Simulation summary

## B2PN (space group R3m)
r²SCAN results
formation energy: -0.34 eV per atom

## SrLuAgSe3 (space group Cmcm)
HSE06 results
calculated band gap: 2.25 eV

## Li2La4Pd3Pt3 (space group I4/mmm)
optB88-vdW results
remark: doubtful: it includes the strain energy of another functional's geometry
formation energy: -0.86 eV per atom

## TiMo (space group Cmmm)
r²SCAN results
remark: without LO-TO splitting
highest zone-center phonon frequency: 237 cm⁻¹

## YScGe2O7 (space group C2)
mBEEF results
remark: doubtful: it includes the strain energy of another functional's geometry
formation energy: -2.89 eV per atom

## Ba2N2I (space group C2/c)
PBEsol results
density of states within about 0.2 eV of the Fermi level: 0.449 states/eV per atom

## Ba2Pd (space group I4/mmm)
HSE06 results
volume: 40.9 Å³ per atom

## SrCdO2 (space group P3121)
HSE06 results
formation energy: -1.83 eV per atom

## Si2AsN3 (space group P21)
SCAN results
remark: doubtful: it includes the strain energy of another functional's geometry
energy of mixing from SiN2 and SiAs2 in the Pa-3 structure: 319.9 meV/atom

## PbCdSn2Se4 (space group Pmmm), [100], [010] shear strain component = +3.38%
N12 results
energy relative to the unstrained cell: 1.300 meV/atom
shear stress: 0.496 GPa

## InPO4 (space group Cmmm), +1.8% shear strain between [010] and [100]
PBEsol results
remark: without LO-TO splitting
highest zone-center phonon frequency: 847 cm⁻¹

## VW2CN2 (space group C2), P = 15 GPa
PET-OMAD-S (machine-learned potential) results
volume: 9.3 Å³ per atom

## WRh (space group Pmma)
r²SCAN results
volume: 14.6 Å³ per atom

## Ir5Pt (space group Cmmm)
vdW-DF2 results
volume: 16.1 Å³ per atom

## Cs2YbCl4 (space group I4/mmm), (001) biaxial strain, ε = +0.75%
HSE06 results
calculated band gap: 2.78 eV

## K4ZnBiSb (space group R3m)
LDA results
formation energy: -0.40 eV per atom